- Ti2PbSrO6 in I-42m: SevenNet-0 (machine-learned potential) (remark: doubtful: the cell and its end members may not have kept one structure) ΔE_mix vs. I4/mcm SrTiO3 and I4/mcm PbTiO3 0.311 meV per atom